Simulation summary

When a (11$\bar{2}$0) slab of In$_4$AlN$_2$As$_3$ (R3m) (7.8 Å thick film) is calculated with r²SCAN, the average nearest-neighbor distance is 2.237 Å, the vertical distance between the film's topmost and bottommost nuclei is 7.126 Å and the smallest interatomic separation is 1.790 Å.
We ran r²SCAN on the Au$_{\mathrm{Ge}}$ defect in tetragonal molybdenum digermanide (substitution level 1/18) and found that its substitution energy E$_{sub}$ is 1.81 eV.
When a (001) slab of tin sesquiselenide (Sn$_2$Se$_3$) (Pnma) (21.4 Å thick film) is calculated with r2SCAN+rVV10 (remark: doubtful: it includes the strain energy of another functional's geometry), the γ$_{surf}$ is 0.20 J/m^2.
When a (100) slab of CdZn$_4$SSe$_4$ (I$\bar{4}$m2) (4.0 Å thick film) is calculated with HSE12, the E$_{vac}$ − E$_{VBM}$ is 6.38 eV.
We ran rev-vdW-DF2 on a (110) slab of ScZrRh$_2$ (Fm$\bar{3}$m) (11.4 Å thick film) and found that its density of electronic states g(E) within roughly 0.2 eV on either side of the Fermi level is 0.588 states/eV per atom.
We ran r2SCAN+D3(BJ) on the neutral V$_{\mathrm{Na}}$ defect (6-fold site) in Na$_3$InP$_2$O$_8$ (C2/m) (42-atom host supercell) (remark: doubtful: the moment doesn't fit the electron count, so bands are partly filled on this k-mesh) and found that its total spin magnetic moment of the cell is 0.877 μB and its maximum site-projected spin moment is 0.077 μB.
We ran HSE on AsLi2SSe3Tl (Cm) and found that its calculated bandgap energy is 1.71 eV.
When Fe$_6$GaSi (P4/mmm) is calculated with HLE17, the density of electronic states g(E) within roughly 0.4 eV on either side of the Fermi level is 0.782 states/eV per atom, the spin polarisation of the electronic states near the Fermi level is -58.33 % and the maximum site-projected spin moment is 2.596 μB.
When a (010) slab of CaPb$_2$Te$_3$ (Immm) (16.0 Å thick film) is calculated with vdW-DF3-opt1 (remark: doubtful: it includes the strain energy of another functional's geometry), the γ$_{surf}$ is 0.37 J/m^2.
We ran MS1 on a neutral N vacancy (next to 1 Mg and 3 Sc) in MgSc6SnN8 (P-42m) (32-atom cell) and found that its total spin magnetic moment of the cell is 1 μB and its maximum site-projected spin moment is 0.100 μB.
When Hf$_2$Zr$_2$Se$_4$Te$_3$S (Cm) is calculated with rev-vdW-DF2, the cell volume per atom is 26.8 Å^3/atom.
When Au5Ag2 (C2/c) is calculated with HSE, the density of electronic states g(E) within roughly 0.4 eV on either side of the Fermi level is 0.231 states/eV per atom.
When the neutral Al$_{\mathrm{Ca}}$ defect in CaScPt$_2$Al (I$\bar{4}$m2) (25-atom host supercell) is calculated with HSE12, the density of electronic states g(E) within roughly 0.4 eV on either side of the Fermi level is 0.367 states/eV per atom.
We ran DFT-LDA on a nanosheet of MoReS$_2$Se$_2$ (Pm) (layer count 2) and found that its density of electronic states g(E) within roughly 0.2 eV on either side of the Fermi level is 0.512 states/eV per atom.
When S substituting for B in Ni2B (I4/mcm) (1 in 8) is calculated with r²SCAN, the density of electronic states g(E) within roughly 0.4 eV on either side of the Fermi level is 0.566 states/eV per atom.
When PtAuAg$_2$ (C2/m) is calculated with r²SCAN, the smallest interatomic separation is 2.824 Å.
We ran GGA-PBEsol on Ga substituting for Si (site 2 of 2) in Ti2Si2MoC5 (R3m) (1 in 8) and found that its density of electronic states g(E) within roughly 0.4 eV on either side of the Fermi level is 0.327 states/eV per atom.
When Al$_{11}$InSb$_{12}$ (Cm) is calculated with PET-OMAD-S (machine-learned potential) (remark: doubtful: it relaxed to a cell whose proportions differ from the given one's by over 8%), the speed of sound (shear waves, polycrystal) is 2.030 km s⁻¹ and the Debye temperature from elastic wave velocities is 237.9 K.
We ran r²SCAN on a (001) slab of ZrIr$_2$ (I4$_1$/amd) (18.5 Å thick film) and found that its γ$_{surf}$ is 2.58 J/m^2.
When the (110) surface of CaPb (P4/mmm) (12.6 Å film) is calculated with r²SCAN (remark: doubtful), the density of electronic states g(E) within roughly 0.2 eV on either side of the Fermi level is 0.594 states/eV per atom.
When a neutral Ba vacancy in BaZnIn (C2/m) (24-atom cell, from the pure elements) is calculated with PET-MAD-S 1.6 (machine-learned potential), the formation energy E$_f$ is 2.15 eV.
When AgRh$_5$Co$_6$Al$_4$ (Cm) is calculated with HSEsol, the density of electronic states g(E) within roughly 0.4 eV on either side of the Fermi level is 0.219 states/eV per atom, the spin polarisation of the electronic states near the Fermi level is -13.32 % and the maximum site-projected spin moment is 2.362 μB.
When a (10$\bar{1}$1) slab of Co$_2$Ag (P$\bar{3}$m1) (4.5 Å thick film) is calculated with EAM (force field), the γ$_{surf}$ is 1.46 J/m^2.
When Ac3O4I (P4/mmm) is calculated with r²SCAN, the a-axis lattice constant is 4.275 Å and the c is 10.17 Å.
When a (101) slab of vanadium dioxide (VO$_2$) (I4/m) (8.1 Å thick film) is calculated with GGA-PBEsol, the density of electronic states g(E) within roughly 0.2 eV on either side of the Fermi level is 0.413 states/eV per atom, the spin polarisation of the electronic states near the Fermi level is 81.70 % and the maximum site-projected spin moment is 1.125 μB.
When a (100) slab of CaCu$_2$GeS$_4$ (I$\bar{4}$2m) (5.8 Å thick film) is calculated with HSE, the E$_{vac}$ − E$_{VBM}$ is 5.69 eV.
When a (110) film of NbMo (about 9 Å thick, with W for the outermost Nb) is calculated with HSE, the work function is 4.57 eV.
We ran r²SCAN on H substituting for O in CrGaB2O6 (R-3) (1 in 24) and found that its total spin magnetic moment of the cell is 13 μB and its maximum site-projected spin moment is 3.653 μB.
When the (110) surface of Mn2PtPd (Pmmm) (4.4 Å film) is calculated with GGA-PBEsol (remark: not the ground state), the γ$_{surf}$ is 1.61 J/m^2.
We ran r²SCAN on L12 Ni$_3$In and found that its density of electronic states g(E) within roughly 0.4 eV on either side of the Fermi level is 0.742 states/eV per atom, its spin polarisation of the electronic states near the Fermi level is -50.84 % and its maximum site-projected spin moment is 0.339 μB.
We ran mBEEF on the neutral He$_{\mathrm{i}}$ defect in HgSnAs$_2$ (I$\bar{4}$2d) (32-atom cell, chemical potentials of the pure elements) (remark: doubtful: it includes the strain energy of another functional's geometry) and found that its formation energy E$_f$ is 0.62 eV.
We ran GGA-PBEsol on a vanadium-on-gallium substitution in Ti$_2$GaC MAX phase (substitution level 1/8) and found that its substitution energy E$_{sub}$ is 2.44 eV.